Simulation summary

* Co2ZnSi in P4/mmm, (0 0 1) surface plane: r2SCAN work function Φ 4.31 eV